When AuCd-type IrMo (lattice constants ordered as b < a < c) is calculated with r2SCAN + Boltzmann transport with electron-phonon scattering (remark: this method missed its lab check on Hall coefficients for a constant mean free path; the phonons aren't converged), the ordinary weak-field Hall coefficient at 295 K (negative if electron-like) (field along a) is 2.76 ×10⁻¹⁰ m³/C, the ordinary weak-field Hall coefficient at 295 K (negative if electron-like) (field along b) is 3.49 ×10⁻¹⁰ m³/C, the ordinary weak-field Hall coefficient at 295 K (negative if electron-like) (field along c) is 2.01 ×10⁻¹⁰ m³/C, the ordinary weak-field Hall coefficient at 295 K (negative if electron-like) (averaged over directions) is 2.75 ×10⁻¹⁰ m³/C and the phonon-limited Hall mobility at 295 K (from the means over directions) is 24 cm²/(V s). We ran r2SCAN + spin-orbit coupling + Boltzmann transport with a constant relaxation time on WP2 [C2/m] (r2SCAN structure, axes b < c < a) (remark: the same calculation in r2SCAN missed its lab check on Hall coefficients for a constant mean free path; a component's sign depends on the scattering that is assumed; so anisotropic that a polycrystal's value can lie far from the mean) and found that its ordinary weak-field Hall coefficient at 295 K (negative if electron-like) (averaged over directions) is -6.43 ×10⁻¹⁰ m³/C. When Heusler InMgNi₂ [Fm3̄m] (r2SCAN-relaxed structure) is calculated with LAK + Boltzmann transport with a constant mean free path (remark: the same calculation in r2SCAN missed its lab check; the mean Hall coefficient's sign depends on the scattering that is assumed), the ordinary weak-field Hall coefficient at 295 K (negative if electron-like) is 0.119 ×10⁻¹⁰ m³/C. When orthorhombic RhSi (r²SCAN meta-GGA geometry, axes labelled c, a, b from longest to shortest) is calculated with HSE06 + Boltzmann transport with a constant relaxation time (remark: the same calculation in r2SCAN missed its lab check on Hall coefficients for a constant mean free path; the mean Hall coefficient's sign depends on the scattering that is assumed; so anisotropic that a polycrystal's value can lie far from the mean), the ordinary weak-field Hall coefficient at 295 K (negative if electron-like) (field along a) is -0.694 ×10⁻¹⁰ m³/C, the ordinary weak-field Hall coefficient at 295 K (negative if electron-like) (field along b) is 3.74 ×10⁻¹⁰ m³/C, the ordinary weak-field Hall coefficient at 295 K (negative if electron-like) (field along c) is 2.90 ×10⁻¹⁰ m³/C and the ordinary weak-field Hall coefficient at 295 K (negative if electron-like) (averaged over directions) is 1.98 ×10⁻¹⁰ m³/C. When PtAg3 [Pm-3m] (r2SCAN structure) is calculated with PBEsol + Boltzmann transport with a constant relaxation time (remark: the same calculation in r2SCAN missed its lab check on Hall coefficients for a constant mean free path), the ordinary weak-field Hall coefficient at 295 K (negative if electron-like) is -1.10 ×10⁻¹⁰ m³/C. We ran HSE06 + Boltzmann transport with a constant mean free path on orthorhombic Al₂Ge₂Sr₃ [Immm] (r2SCAN-relaxed structure, a < b < c) (remark: the same calculation in r2SCAN missed its lab check; so anisotropic that a polycrystal's value can lie far from the mean) and found that its ordinary weak-field Hall coefficient at 295 K (negative if electron-like) (field along a) is -1.29 ×10⁻¹⁰ m³/C, its ordinary weak-field Hall coefficient at 295 K (negative if electron-like) (field along b) is 0.964 ×10⁻¹⁰ m³/C, its ordinary weak-field Hall coefficient at 295 K (negative if electron-like) (field along c) is 3.65 ×10⁻¹⁰ m³/C and its ordinary weak-field Hall coefficient at 295 K (negative if electron-like) (averaged over directions) is 1.11 ×10⁻¹⁰ m³/C. When orthorhombic BC₃Lu₃ [Cmcm] (r2SCAN-relaxed structure, a < b < c) is calculated with PBEsol + Boltzmann transport with a constant relaxation time (remark: the same calculation in r2SCAN missed its lab check on Hall coefficients for a constant mean free path), the ordinary weak-field Hall coefficient at 295 K (negative if electron-like) (field along a) is -11.9 ×10⁻¹⁰ m³/C, the ordinary weak-field Hall coefficient at 295 K (negative if electron-like) (field along b) is -9.04 ×10⁻¹⁰ m³/C, the ordinary weak-field Hall coefficient at 295 K (negative if electron-like) (field along c) is 18.3 ×10⁻¹⁰ m³/C and the ordinary weak-field Hall coefficient at 295 K (negative if electron-like) (averaged over directions) is -0.860 ×10⁻¹⁰ m³/C. When orthorhombic Au₃Y [Pmmn] (r²SCAN geometry, a < c < b setting) is calculated with LAK + Boltzmann transport with a constant mean free path (remark: the same calculation in r2SCAN missed its lab check; the mean Hall coefficient's sign depends on the scattering that is assumed), the ordinary weak-field Hall coefficient at 295 K (negative if electron-like) (field along a) is 0.042 ×10⁻¹⁰ m³/C, the ordinary weak-field Hall coefficient at 295 K (negative if electron-like) (field along b) is 0.575 ×10⁻¹⁰ m³/C, the ordinary weak-field Hall coefficient at 295 K (negative if electron-like) (field along c) is 4.66 ×10⁻¹⁰ m³/C and the ordinary weak-field Hall coefficient at 295 K (negative if electron-like) (averaged over directions) is 1.76 ×10⁻¹⁰ m³/C. We ran r2SCAN + spin-orbit coupling + Boltzmann transport with a constant mean free path on orthorhombic OsB2 [Pmmn] (r2SCAN structure, axes a < c < b) (remark: the same calculation in r2SCAN missed its lab check; the mean Hall coefficient's sign depends on the scattering that is assumed) and found that its ordinary weak-field Hall coefficient at 295 K (negative if electron-like) (field along a) is -0.383 ×10⁻¹⁰ m³/C, its ordinary weak-field Hall coefficient at 295 K (negative if electron-like) (field along b) is -3.24 ×10⁻¹⁰ m³/C, its ordinary weak-field Hall coefficient at 295 K (negative if electron-like) (field along c) is 2.17 ×10⁻¹⁰ m³/C and its ordinary weak-field Hall coefficient at 295 K (negative if electron-like) (averaged over directions) is -0.484 ×10⁻¹⁰ m³/C. We ran r2SCAN + spin-orbit coupling + Boltzmann transport with a constant relaxation time on Ti2Ni-type CoHf₂ (r2SCAN-relaxed structure) (remark: the same calculation in r2SCAN missed its lab check on Hall coefficients for a constant mean free path) and found that its ordinary weak-field Hall coefficient at 295 K (negative if electron-like) is 0.885 ×10⁻¹⁰ m³/C. When orthorhombic AlPd₂ [Pnma] (r²SCAN meta-GGA geometry, axes labelled c, a, b from longest to shortest) is calculated with r2SCAN + spin-orbit coupling + Boltzmann transport with a constant mean free path (remark: the same calculation in r2SCAN missed its lab check; the mean Hall coefficient's sign depends on the scattering that is assumed), the ordinary weak-field Hall coefficient at 295 K (negative if electron-like) (field along a) is 0.829 ×10⁻¹⁰ m³/C, the ordinary weak-field Hall coefficient at 295 K (negative if electron-like) (field along b) is -1.49 ×10⁻¹⁰ m³/C, the ordinary weak-field Hall coefficient at 295 K (negative if electron-like) (field along c) is 0.035 ×10⁻¹⁰ m³/C and the ordinary weak-field Hall coefficient at 295 K (negative if electron-like) (averaged over directions) is -0.207 ×10⁻¹⁰ m³/C. We ran r2SCAN + Boltzmann transport with a constant relaxation time on Ni2Ge [P63/mmc] (r2SCAN structure) (remark: this method missed its lab check on Hall coefficients for a constant mean free path; the lattice has imaginary phonons at 295 K in one or more functionals) and found that its ordinary weak-field Hall coefficient at 295 K (negative if electron-like) (field along a) is 0.352 ×10⁻¹⁰ m³/C, its ordinary weak-field Hall coefficient at 295 K (negative if electron-like) (field along c) is 1.85 ×10⁻¹⁰ m³/C and its ordinary weak-field Hall coefficient at 295 K (negative if electron-like) (averaged over directions) is 0.850 ×10⁻¹⁰ m³/C.